First-principles data

* A15 SnNb3 (space group No. 223), neutral vacancy on the Nb sublattice, 32-atom cell, Sn-rich: PET-MAD-S 1.6 (machine-learned potential) formation energy 2.35 eV
* Ag (001), 12.2 Å film: PBEsol mean distance to the nearest neighbour 2.846 Å, distance between the film's outermost nuclei 10.04 Å, shortest distance between two atoms 2.837 Å
* NbTiP2 (100) (space group No. 44), 9.9 Å film: PBE surface energy 2.36 J/m²
* α-MoTe2, neutral vacancy on the Te sublattice, 24-atom cell, Te-rich: MACE-MPA-0 (machine-learned potential) (remark: doubtful: it includes the strain energy of another functional's geometry) formation energy 2.25 eV
* Ga6As2PSb3 (space group No. 157): MACE-MPA-0 (machine-learned potential) bulk modulus 56 GPa
* B2 KCl (110), 15.9 Å film: r²SCAN mean distance to the nearest neighbour 3.244 Å, distance between the film's outermost nuclei 13.36 Å, shortest distance between two atoms 3.213 Å
* wurtzite CdSe (space group P63mc), (10-10) surface, 15.2 Å film: LDA electron affinity 5.10 eV [experiment: CdSe (wurtzite, P63mc): electron affinity = 4.95 eV (300 K)]
* BaSbCl (space group Cc): PBE lattice constant a 9.716 Å, lattice constant b 5.333 Å, lattice constant c 9.849 Å, density 4.264 g/cm³, mean distance to the nearest neighbour 2.956 Å, β of the conventional cell 116.0 °
* GaLiCs2F6 (space group No. 164), neutral Li interstitial, 30-atom cell, from the pure elements: r2SCAN+D3(BJ) (remark: doubtful: it includes the strain energy of another functional's geometry) formation energy 1.49 eV
* AlGaTeSe (space group Pm): PBE+D4 (remark: doubtful: it includes the strain energy of another functional's geometry) energy of mixing from Al2TeSe and Ga2TeSe in the R3m structure -14.11 meV/atom
* PdSr2O3 (space group No. 71), Au-on-Pd substitution, 1 in 5: LAK (remark: doubtful) net spin moment of the cell 1 μB
* AuSn2 (space group Fm-3m), (111) surface, 11.6 Å film: LDA density of states within about 0.2 eV of the Fermi level 0.417 states/eV per atom